{"compound": "RbK2ScCl6", "space_group": "R-3", "method": "DFT (PBEsol)", "remark": "doubtful", "hole mass (harmonic mean over directions) [m_e]": 7.125}
{"compound": "HgMg2SSe2", "space_group": "P3m1", "method": "PET-MAD-S 1.6 (machine-learned potential)", "energy of formation [eV/atom]": -1.11}
{"compound": "MgCdSeS", "space_group": "Pmm2", "system": "-2.25% biaxial strain in the (001) plane", "method": "DFT (PBEsol)", "volume [Å³/atom]": 19.5}
{"compound": "Rb3KNa4S4", "space_group": "I4mm", "method": "MS0", "hole mass (harmonic mean over directions) [m_e]": 1.579, "energy of mixing from KNaS and RbNaS in the P4/nmm structure [meV/atom]": 1.803}
{"compound": "Sn2P2Te5", "space_group": "P-3m1", "method": "B3LYP", "remark": "doubtful", "calculated band gap [eV]": 0.55}
{"compound": "RbLi2VO4", "space_group": "I-42m", "system": "on the lattice of KLi2VO4", "method": "DFT (r2SCAN)", "static permittivity": 8.0}
{"compound": "HgSiF6 (mercury(II) hexafluorosilicate)", "space_group": "R-3", "method": "DFT (r2SCAN)", "remark": "without LO-TO splitting", "top optical phonon [cm-1]": 697}
{"compound": "InGa3BNP4", "space_group": "Cm", "method": "DFT (PBEsol)", "energy of formation [eV/atom]": -0.21}
{"compound": "Mg7Sn", "space_group": "P-6m2", "method": "PET-MAD-S 1.6 (machine-learned potential)", "energy of formation [eV/atom]": -0.05}
{"compound": "KBrF2", "space_group": "P6_3/mmc", "method": "TASK", "mean electron mass [m_e]": 1.92}
{"compound": "MgHg2Be3S6", "space_group": "Cm", "method": "DFT (PBEsol)", "hole mass (harmonic mean over directions) [m_e]": 0.645, "shear modulus (Hill average) [GPa]": 31.70, "Young's modulus (Hill average) [GPa]": 83.24, "highest zone-centre vibration of the computed cell [cm⁻¹]": 599.3, "Poisson's ratio (Hill average)": 0.313, "longitudinal speed of sound in a polycrystal [km/s]": 4.923}
{"compound": "LaAuZnP2", "space_group": "P3m1", "system": "on the lattice of LaAuZnAs2", "method": "r2SCAN+D3(BJ)-ATM", "density of states within about 0.2 eV of the Fermi level [states/eV per atom]": 0.042}
{"compound": "zinc-blende GaSb", "space_group": "F-43m", "system": "at 4.5 GPa", "method": "hybrid DFT (HSE06)", "calculated band gap [eV]": 1.23, "measured": "GaSb (sphalerite, F-43m) at ambient pressure: band gap = 0.72 eV (at Γ)"}
{"compound": "ordered Mg0.5Zn0.5BeS2", "space_group": "P-42m", "method": "DFT (r2SCAN)", "volume [Å³/atom]": 17.6}
{"compound": "WNbMo6", "space_group": "Amm2", "method": "PET-OMAD-S (machine-learned potential)", "bulk modulus [GPa]": 251}
{"compound": "Hf2TiS5Se", "space_group": "Cm", "method": "RS-DDH", "calculated band gap [eV]": 1.07}